crystal & space group & case & functional & result \\
\hline
O$_{3}$PdTe & P2$_{1}$/m & -0.5% equibiaxial strain in (001) & r²SCAN+rVV10 & distance from tellurium to the furthest atom in its first coordination sphere 1.962 angstrom; out-of-plane strain ε$_{⊥}$ for the (001) orientation 0.418 % \\
C$_{2}$CuGaZr$_{4}$ & P-6m2 & - & rMS-RPBEl & density of states N(E) averaged over approximately E$_{F}$ ± 0.2 eV 0.535 states/eV per atom \\